First-principles data

Calculations on B4N3P (#166) ([1-100]–[11-20] shear strain: +3%) with r2SCAN+D3(BJ) yield a mean nearest-neighbour (NN) spacing of 1.502 Å, a min. B–1NN distance of 1.443 Å and a maximum first-shell B–neighbour separation r_max of 1.500 Å. Calculations on CuRb4PBr3 (#187) with PET-OMat-S (machine-learned potential) yield a G_Hill of 5.27 GPa, a Young's modulus E in the Hill approximation of 14.00 GPa, a C11 of 15.25 GPa, a C12 of 11.22 GPa, a C13 of 4.61 GPa and a C33 of 65.64 GPa. Calculations on Pd4GeSi (P-6) (-2.25% biaxial strain in the (0001) plane) with MACE-MPA-0 (machine-learned potential) yield a volume per atom of 14.8 Å^3/atom. With PBE+D3(BJ), we obtain for TiSnSe4 (P3m1) (at 1.5 GPa) a volume per atom of 22.4 Å^3/atom. With SCAN, we obtain for GaAl3P4 (#215) (under uniaxial strain of +0.75% in the [001] direction) a theoretical minimum direct energy gap of 1.901 eV. With r2SCAN+rVV10, we obtain for WMoP2I2 (Pmc21) (+2% uniaxial strain along [001], other dimensions held) a density of states N(E) averaged over approximately E_F ± 0.4 eV of 0.552 states/eV per atom. Calculations on 3C-silver with GGA-PBE yield a density of states N(E) averaged over approximately E_F ± 0.2 eV of 0.275 states/eV per atom, a mean magnitude of the group velocity on the Fermi surface of 13.93 10⁵ m/s, a G_Hill of 27.43 GPa, a Young's modulus E in the Hill approximation of 74.78 GPa, a C11 of 110.6 GPa and a C12 of 81.04 GPa. In the lab, it shows a shear modulus of 27 GPa, a Young's modulus of 78 GPa (approximate), a C11 of 122 GPa (cubic, 298 K) and a C12 of 93 GPa (single crystal, 300 K). Calculations on VLiNaF6 (#1) with PBE+U yield a formation energy per atom of -3.15 eV atom⁻¹. Calculations on WTiNb2O8 (#8) (at a pressure of 3 GPa) with r²SCAN (remark: doubtful: the cells may differ in a second way, such as a distortion that only some of them made, so their differences needn't come from the stated change) yield a lattice parameter a of 12.41 Å, a length of lattice vector b of 3.978 Å, a lattice parameter c of 6.337 Å, a density of 6.070 g/cc, a mean nearest-neighbour (NN) spacing of 1.909 Å and a min. W–1NN distance of 1.903 Å. With r²SCAN, we obtain for SnMgSiO5 (#38) (under uniaxial strain of +0.8% in the [001] direction) (remark: doubtful) a hole effective mass (harmonic mean over directions) of 2.733 mₑ. With PET-MAD-S 1.6 (machine-learned potential), we obtain for ZrHf2CN (#160) (-1.5% (0001) biaxial strain) a volume per atom of 14.4 Å^3/atom. Calculations on 1T-hafnium diselenide (#164) (-3% (0001) biaxial strain) with LDA yield a lowest zone-center optical phonon frequency (negative if imaginary) of 109.7 cm^-1. With PET-MAD-S 1.6 (machine-learned potential), we obtain for Ti2CaSr2O7 (#107) (+1.5% (100) biaxial strain) a strain energy E_s of 5.458 meV/atom and an average of the two in-plane principal stresses (tension taken as positive) of 4.492 GPa. Calculations on hafnium silicate (HfSiO4) (#5) with GGA-PBE yield a density of 3.213 g/cc, a mean nearest-neighbour (NN) spacing of 1.706 Å, a lattice parameter a of 5.840 Å, a length of lattice vector b of 10.12 Å, a lattice parameter c of 9.468 Å and a lattice angle β of the conventional cell of 90.00 °. As measured, HfSiO4 (phase not stated) has a density of 6.97 g/cm³. Calculations on TiSnS4 (C2/m) with GGA-PBE (remark: doubtful: it includes the strain energy of another functional's geometry) yield a formation energy per atom of -0.75 eV atom⁻¹. Calculations on Al3PAs2 (#44) (under uniaxial strain of -1% in the [010] direction) with GGA-PBEsol yield a lattice parameter a of 3.967 Å, a length of lattice vector b of 11.77 Å, a lattice parameter c of 5.628 Å, a density of 3.308 g/cc, a mean nearest-neighbour (NN) spacing of 2.396 Å and a min. Al–1NN distance of 2.366 Å.